At the DFT-LDA level, trigonal Cs2FeF6 in P-3m1 (ferromagnetic configuration) shows a total magnetic moment per atom of 0.22 Bohr magnetons per atom.
At the r2SCAN meta-GGA level, monoclinic SnZn5SeTe5 in Cm (remark: doubtful) shows an electron effective mass of 0.29 m_e.